First-principles data

amorphous Al₂O₃ with 7.2 OH groups/nm², C atom (bonded to 2 H, C and Ru) of intact adsorbed RuCpEt(CO)2, coverage 0.90 × 10¹⁴ cm⁻² / PBEsol ΔSCF on r²SCAN+rVV10 geometries (remark: not checked against measurements; one small patch, and a learned potential made the glass; the surface is metastable, as it has a lower form) / core-level C 1s binding-energy shift (relative to C bonded to 2 H, C and Ru in gaseous RuCpEt(CO)2): -0.23 eV
amorphous InGaZnO₄ with 6.9 OH groups/nm², C atom (in C10H14InO4; bonded to 3 H and C; one of 4 alike) of the adsorbed product of the step O-H* + In(acac)3 → O-In(acac)2* + Hacac, coverage 0.86 × 10¹⁴ cm⁻² / HSE06 ΔSCF on r²SCAN+rVV10 geometries (remark: not checked against measurements; one small patch, and a learned potential made the glass; the surface is metastable, as it has a lower form; the product may have lower forms) / core-level C 1s binding-energy shift (relative to C bonded to 3 H and C in gaseous In(acac)3): -0.54 eV
amorphous SiO₂ with 4.1 OH groups/nm², C atom (in a molecule with no bond to the surface; bonded to 2 H, C and Ga; one of 3 alike) of intact adsorbed GaEt3, coverage 0.69 × 10¹⁴ cm⁻² / r²SCAN ΔSCF on r²SCAN+rVV10 geometries (remark: not checked against measurements; one small patch, and a learned potential made the glass; the surface is metastable, as it has a lower form) / core-level C 1s binding-energy shift (relative to C bonded to 2 H, C and Ga in gaseous GaEt3): -1.29 eV / initial-state part of the C 1s shift (relative to C bonded to 2 H, C and Ga in gaseous GaEt3): -0.59 eV / final-state (screening) part of the C 1s shift (relative to C bonded to 2 H, C and Ga in gaseous GaEt3): -0.70 eV
bare Ru(0001) slab, C atom (in C4H4S; bonded to H, C and S, and to Ru of the surface) of reacted thiophene (rearranged), coverage 0.99 × 10¹⁴ cm⁻² / PBEsol ΔSCF on r²SCAN+rVV10 geometries (remark: not checked against measurements; other products may be lower) / core-level C 1s binding-energy shift (relative to C bonded to H, C and S in gaseous thiophene, after adding the adsorbate-free surface's work function): -1.33 eV
4H-SiC (P63mc), O on C's site next to P on Si's site, 4H polytype, charge +1, on the Si site with 4 C at 1.88 to 1.89 Å and the C site with 4 Si at 1.88 to 1.90 Å, atom: C with 1 P at 1.85 Å and 3 Si at 1.87 to 1.91 Å, 1.9 Å from the defect / HSE06 ΔSCF on r²SCAN geometries (remark: such values missed their lab check) / carbon 1s core-electron binding energy minus its value at the same site in the defect-free lattice: 0.75 eV / C 1s core-level shift with respect to the site-averaged pristine bulk value: 0.72 eV
clean (010)-oriented NiSi surface (Pnma convention, b shorter than a and c), C atom (bonded to H, O and 2 C) of intact adsorbed iPrOH, coverage 0.89 × 10¹⁴ cm⁻² / PBEsol ΔSCF on r²SCAN+rVV10 geometries (remark: not checked against measurements; the thin slab distorts; the surface is metastable, as it has a lower form) / core-level C 1s binding-energy shift (relative to C bonded to H, O and 2 C in gaseous iPrOH, after adding the adsorbate-free surface's work function): -0.51 eV
bare Ir(111) slab, C atom (bonded to H and 2 C, and to Ir of the surface) of intact adsorbed (1,3-cyclohexadiene)(methylcyclopentadienyl)iridium, coverage 0.98 × 10¹⁴ cm⁻² / r²SCAN ΔSCF on r²SCAN+rVV10 geometries (remark: not checked against measurements; partly dissociated, with a bond stretched by over 18%) / core-level C 1s binding-energy shift (relative to C bonded to H, 2 C and Ir in gaseous Ir(MeCp)(chd), 1.42, 1.43 and 2.27 Å from its heavy neighbours, after adding the adsorbate-free surface's work function): -0.67 eV / initial-state part of the C 1s shift (relative to C bonded to H, 2 C and Ir in gaseous Ir(MeCp)(chd), 1.42, 1.43 and 2.27 Å from its heavy neighbours, after adding the adsorbate-free surface's work function): 1.62 eV / final-state (screening) part of the C 1s shift (relative to C bonded to H, 2 C and Ir in gaseous Ir(MeCp)(chd), 1.42, 1.43 and 2.27 Å from its heavy neighbours, after adding the adsorbate-free surface's work function): -2.29 eV
0.5 ML O(3-fold hollow)/Mo(110)-(2×1), C atom (bonded to 3 H and C) of intact adsorbed BuOH, coverage 0.89 × 10¹⁴ cm⁻² / RPBE ΔSCF on r²SCAN+rVV10 geometries (remark: not checked against measurements; the hole is probably overscreened in this small cell) / core-level C 1s binding-energy shift (relative to C bonded to 3 H and C in gaseous BuOH, after adding the adsorbate-free surface's work function): -0.28 eV
H-covered Si(100)-p(2×1) with all dimers doubly occupied (one H per dimer Si), C atom (in CH3; bonded to 3 H, and to Si of the surface) of reacted ZnMe2 (split into CH3Zn (on Si) and CH3 (on Si)), coverage 0.85 × 10¹⁴ cm⁻² / r²SCAN ΔSCF on r²SCAN+rVV10 geometries (remark: not checked against measurements; other products may be lower) / core-level C 1s binding-energy shift (relative to C bonded to 3 H and Zn in gaseous ZnMe2): -0.55 eV / initial-state part of the C 1s shift (relative to C bonded to 3 H and Zn in gaseous ZnMe2): 1.29 eV / final-state (screening) part of the C 1s shift (relative to C bonded to 3 H and Zn in gaseous ZnMe2): -1.84 eV
bare (101̄0) face of GaN, C atom (in C2H6ClSi; bonded to 3 H and Si; one of 2 alike) of reacted SiMe3Cl (split into C2H6ClSi (on Ga and N) and CH3 (on Ga)), coverage 1.01 × 10¹⁴ cm⁻² / HSE06 ΔSCF on r²SCAN+rVV10 geometries (remark: not checked against measurements; other products may be lower) / C 1s binding energy shift relative to C bonded to 3 H and one Si in gas-phase SiMe3Cl: -0.81 eV
(1̄11)-oriented monoclinic HfO₂ after surface hydroxylation (2.3 × 10¹⁴ terminal and 2.3 × 10¹⁴ bridging OH groups/cm²), C atom (in C6H17HfN2O; bonded to 2 H, N and C; one of 2 alike) of the adsorbed product of the step O-Hf(NEtMe)3* + H2O → O-Hf(NEtMe)2(OH)* + HNEtMe (earlier: Hf(NEtMe)4 binds at O-H and loses NEtMe as HNEtMe), coverage 0.76 × 10¹⁴ cm⁻² / HSE06 ΔSCF on r²SCAN+rVV10 geometries (remark: not checked against measurements; the product may have lower forms) / shift in C 1s core binding energy relative to carbon attached to 2 H, N and another C in Hf(NMeEt)4 gas: -0.06 eV
nitrided SiO₂/4H-SiC(112̄0), C atom (bonded to 3 Si at 1.78 to 1.79 Å; 0.0 Å from the defect's centre; 0.7 Å into the 4H-SiC from the interface) at a C dangling bond (backed by three Si) (charge -1; 0.7 Å into the 4H-SiC from the interface) in a stack / PBEsol ΔSCF on HSE06 geometries (remark: atoms' shifts narrowly missed their lab check; one small model of the interface) / ΔEB(C 1s) relative to the mean EB inside the 4H-SiC without the defect: -1.89 eV / ΔE_init(C 1s) relative to the mean binding energy inside defect-free 4H-SiC: -1.95 eV / core-hole screening component of the carbon 1s XPS shift from the mean peak position inside the 4H-SiC without the defect: 0.06 eV
bare (110) face of RuAl, C atom (bonded to 3 H and N) of intact adsorbed MeNH2, coverage 1.00 × 10¹⁴ cm⁻² / PBEsol ΔSCF on r²SCAN+rVV10 geometries (remark: not checked against measurements) / core-level C 1s binding-energy shift (relative to C bonded to 3 H and N in gaseous MeNH2, after adding the adsorbate-free surface's work function): -0.90 eV
bare W(110), C atom (bonded to H and 2 C) of intact adsorbed RuCp2, coverage 0.88 per nm² / RPBE ΔSCF on r²SCAN+rVV10 geometries (remark: not checked against measurements; partly dissociated, with a bond stretched by over 18%) / chemical shift of the carbon 1s binding energy relative to C with one H, 2 C and one Ru as neighbours in ruthenocene vapour, with the surface's pre-adsorption work function added: -1.11 eV
bare Co(0001) slab, C atom (in C6H15NSi; bonded to 3 H and C; one of 4 alike) of reacted SiH3(NiPr2) (split into C6H15NSi (on Co) and 2 × H (on Co)), coverage 1.19 × 10¹⁴ cm⁻² / PBEsol ΔSCF on r²SCAN+rVV10 geometries (remark: not checked against measurements; other products may be lower; the hole is probably overscreened in this small cell; a charge-transfer final state, so the main line may lie higher) / vacuum-referenced C 1s binding-energy shift (work function of the adsorbate-free surface added) vs. gas-phase SiH₃(NiPr₂) (C bonded to 3 H and C): -0.03 eV
(0001) face of beta-Si₃N₄ bearing 6.0 NH₂ and 6.0 NH species per square nanometre, C atom (in C5H5Ru; bonded to H, 2 C and Ru; one of 5 alike) of the adsorbed product of the step N-H* + RuCp2 → N-Ru(C5H5)* + CpH, coverage 0.67 × 10¹⁴ cm⁻² / PBEsol ΔSCF on r²SCAN+rVV10 geometries (remark: not checked against measurements; the product may have lower forms) / core-level C 1s binding-energy shift (relative to C bonded to H, 2 C and Ru in gaseous RuCp2): -1.24 eV